{"formula": "Ba9Ge4O", "sg": "I4/m", "xc": "r²SCAN", "shortest Ba–O bond length [Å]": 2.72, "shortest Ba–Ge bond length [Å]": 3.32}
{"formula": "BaCuO6Se2", "sg": "P2_1/c, monoclinic", "xc": "r2SCAN+U", "mean Bader atomic volume of barium [Å³]": 24.2, "mean Bader atomic volume of copper [Å³]": 10.4, "mean Bader atomic volume of selenium [Å³]": 17.4, "mean Bader atomic volume of oxygen [Å³]": 14.5}
{"formula": "ErK3S6Sm2", "sg": "C2/m, monoclinic", "xc": "r2SCAN+rVV10", "hole effective mass along the a axis [m0]": 0.65, "m*h,b [m0]": 0.65, "effective hole mass along the ab-plane normal [m0]": 3.5}
{"formula": "CaOSe2V", "sg": "C2/m, monoclinic", "xc": "r²SCAN", "DOS at the Fermi level [per eV per atom]": 0.14}
{"formula": "Sc4CuGaO", "sg": "Cmcm", "xc": "r²SCAN", "resistivity–mean free path product along the worst axis [×10⁻¹⁶ Ω m²]": 546}
{"formula": "As3GeZn2", "sg": "Cc, monoclinic", "xc": "r²SCAN", "shear modulus [GPa]": 23.4, "elastic modulus (E) [GPa]": 62.8, "Poisson's ratio": 0.34, "density [g/cm3]": 5.31, "bulk modulus −V(∂P/∂V) [GPa]": 67.4, "universal elastic anisotropy (AU)": 1.2}
{"formula": "CuGe4Sr2Zn3", "sg": "P-4m2, tetragonal", "xc": "r²SCAN", "enthalpy of formation [eV atom⁻¹]": -0.40}
{"formula": "NpSe4Sr2", "sg": "Pbam, orthorhombic", "xc": "r2SCAN+rVV10", "total magnetic moment per atom [Bohr magnetons per atom]": 0.00}